{"compound": "Ti2TaNi2Al5(101) surface", "space_group": "P4/mbm", "system": "film 5.3 angstroms in thickness", "method": "GGA-PBEsol", "electron work function [eV]": 4.3}
{"compound": "CaZnAsCl", "system": "Te on the Cl site (Te_Cl) in a sheet, 1 in every 8 substituted", "method": "r²SCAN", "remark": "doubtful", "electron work function [eV]": 5.2}
{"compound": "Ni6Ge2Si(10-10) surface", "space_group": "P-62m", "system": "film 11.1 angstroms in thickness", "method": "LDA", "electron work function [eV]": 4.9}
{"compound": "AsP", "space_group": "C2/m", "system": "sheet, 5 layers", "method": "HSE06+D3(BJ)", "electron work function [eV]": 4.3}
{"compound": "Mn3Co3Si2(11-20) surface", "space_group": "R3m", "system": "film 3.9 angstroms in thickness", "method": "r²SCAN", "electron work function [eV]": 4.1}
{"compound": "Sn3S4Se2", "system": "As on the Se site (As_Se) in a sheet, x_As = 16.7%", "method": "r²SCAN", "remark": "doubtful", "electron work function [eV]": 6.3}
{"compound": "Sc2In3", "space_group": "P4/m", "system": "(100) surface, 17.7 Å film", "method": "LDA", "electron work function [eV]": 4.0}
{"compound": "Os2B3(10-10) surface", "space_group": "P63/mmc", "system": "film 5.1 angstroms in thickness", "method": "GGA-PBEsol", "electron work function [eV]": 5.3}
{"compound": "ZrCu2Sn", "space_group": "P63/mmc", "system": "(10-10) surface, 7.4 Å film", "method": "HSE12s", "electron work function [eV]": 3.3}
{"compound": "Mg4IrCu2", "system": "(0001)-oriented film, roughly 14 angstroms thick, using the ordered phase's crystallographic axes, outermost magnesium atoms replaced by aluminum", "method": "v2-sregTM", "electron work function [eV]": 4.5}
{"compound": "Pt3Ni2Au(110) surface", "space_group": "P4/mmm", "system": "film 5.8 angstroms in thickness", "method": "r²SCAN", "remark": "doubtful", "electron work function [eV]": 5.4}
{"compound": "Co2AsTe2", "space_group": "P63/mmc", "system": "isolated sheet, 4 ML", "method": "rVV10", "electron work function [eV]": 4.8}
{"compound": "ZrCuGeAs(100) surface", "space_group": "P4/nmm", "system": "film 5.5 angstroms in thickness", "method": "r²SCAN", "electron work function [eV]": 4.6}
{"compound": "BaMgAgGa(11-20) surface", "space_group": "R3m", "system": "film 4.7 angstroms in thickness", "method": "HSE03+SOC", "electron work function [eV]": 3.0}
{"compound": "Zr2Pt2Ga(010) surface", "space_group": "C2/c", "system": "film 5.6 angstroms in thickness", "method": "r2SCAN+SOC", "electron work function [eV]": 3.8}
{"compound": "TaNb8", "space_group": "I4/mmm", "system": "(100) surface, 19.6 Å film", "method": "GGA-PBEsol", "electron work function [eV]": 3.7}